Calculated properties

crystal, symmetry, system, method, remark, result
ordered PbZnS₁.₅Se₀.₅, #160, -, DFT-HSE06, -, computed electronic band gap 1.31 eV
ZrHf2SSe5, P3m1, on the lattice of ZrPt2SSe5, r2SCAN+D3(BJ), without LO-TO splitting, ω_max(Γ) 322 cm-1
Ti₃Mo₃Al₂, #25, -, MACE-MPA-0 (machine-learned potential), -, K_0 175 GPa
Ba₂SrO₃, #71, +3% strain applied along the [010] axis, SevenNet-0 (machine-learned potential), -, E(ε) − E(0) 4.380 meV atom⁻¹; σ_uniaxial (tensile > 0) 2.172 GPa
Ca₄Sc₄Ga₂O₁₃, #121, -, DFT-r2SCAN, -, Γ-point frequency of the computational cell's topmost phonon branch 716.5 cm-1; enthalpy of mixing ΔH_mix from the I4̄3m end members Ca₄Sc₆O₁₃ and Ca₄Ga₆O₁₃ 3.249 meV atom⁻¹
Al3Ga2PAs4, Imm2, -, GFN1-xTB (tight binding), -, Θ_D (elastic) 323.1 K
K₂GeSeTe, #11, -, BEEF-vdW, -, CBM effective mass 0.37 m₀
Ba₂MgO₃, #71, -, DD-r2SCANH, -, computed electronic band gap 4.22 eV
anti-CdI2-type Ti2O, P-3m1, -, HISS, without LO-TO splitting, ω_max(Γ) 513 cm-1
Zr₃W, #223, -, HSEsol+SOC, -, V/N 20.0 Å3/atom
IrPdGe, P-62m, -, DFT-PBEsol, without LO-TO splitting, ω_max(Γ) 271 cm-1
Ti₁₀CdIn, #12, -2% strain applied along the [100] axis, DFT-r2SCAN, -, V/N 17.7 Å3/atom
Al₂B₅N₆P, #160, -, DFT-PBEsol, without LO-TO splitting, ω_max(Γ) 1182 cm-1
B2 MgSc, #221, -, DFT-r2SCAN, -, electronic density of states near the Fermi level (within about 0.4 eV) 0.998 states/eV per atom; Voigt–Reuss–Hill shear modulus 33.05 GPa; VRH-averaged elastic modulus E 81.97 GPa; elastic constant C11 70.18 GPa; elastic constant C12 43.72 GPa; elastic constant C44 59.94 GPa
Mg3NF3, Pm-3m, -, DFT-r2SCAN, -, "Poisson's ratio (Hill) 0.194; polycrystalline longitudinal sound velocity 8.769 km s⁻¹; speed of sound (shear waves, polycrystal) 5.402 km s⁻¹; Θ_D (elastic) 809.6 K"
TiPt₂Ga, #194, -, DFT-r2SCAN, -, V/N 16.0 Å3/atom